hexagonal WReS₂Se₂ (space group P6̄m2); r2SCAN+rVV10; net magnetic moment 0.12 μB per atom
full-Heusler MnPd₂Sb; DFT-PBE; lattice constant a 6.475 Å; density 9.530 g/cm³; mean distance to the nearest neighbour 2.804 Å [measured: a = 6.428 Å (L2_1, x-ray analysis)]